Calculated properties

With TASK, we obtain for a •N≡Si2Ga dangling bond with an added F, near the interface of Si3N4 on polar-face Al0.25Ga0.75N (1.1 Å into a-Si3N4 from interface 1, where Si3N4 meets the metal-polar (0001) face of Al0.25Ga0.75N) (remark: one site in one model; one charge is only metastable; the glass itself may hold the carrier; a lower structure may be missing; the passivant doesn't stay bonded at the defect; the defect moves or rebonds away from this site; the carrier is trapped on other atoms nearby; the same calculation in HSE06 missed its lab check) an energy of the +1/-1 transition level relative to the valence-band edge of Al0.25Ga0.75N of 0.38 eV.

Calculations on Ga on Si's site near the interface of SiO2 on the polar faces of Al0.25Ga0.75N (1.2 Å into the amorphous SiO2 from interface 2, the N face, (000-1), of Al0.25Ga0.75N against SiO2, at a site bonded to 1 N + 3 O) with hybrid DFT (HSE06) (remark: one site in one model; includes a wider rearrangement of the stack; involves a charge at which the stack's own anions bond to each other; this method missed its lab check) yield an energy of the +1/-1 transition level relative to the valence-band edge of Al0.25Ga0.75N of 1.47 eV, a trap depth below the Al0.25Ga0.75N conduction band edge, +1/-1 transition of 2.25 eV, a (+1/-1) charge transition level above the VBM of amorphous SiO2 of 2.33 eV and a thermodynamic transition level (+1/-1), energy below the conduction band minimum of amorphous SiO2 of 5.14 eV.

Calculations on missing N atom near the interface of an Al2O3 film on Al0.25Ga0.75N(0001) (interface 1 (Al2O3 on Ga-polar Al0.25Ga0.75N(0001)), 1.5 Å into the Al0.25Ga0.75N) with DFT (r2SCAN) (remark: one site in one model; a metastable level in HSE06; the same calculation in HSE06 missed its lab check) yield an energy of the 0/-1 transition level relative to the valence-band edge of Al0.25Ga0.75N of 2.77 eV.